{"compound": "an O vacancy near the interface of nitrided SiO2 on the polar faces of 4H-SiC", "system": "0.9 Å into the amorphous SiO2 from interface 1, the Si face, (0001), of 4H-SiC against nitrided SiO2", "method": "HSE06", "remark": "one site in one model; shallow levels aren't counted", "stable charge with the Fermi level at the VBM of 4H-SiC [e]": 2}